Calculated properties

r2SCAN meta-GGA run on TiIr₂ in Cmmm finished: cell volume per atom = 15 Å³ per atom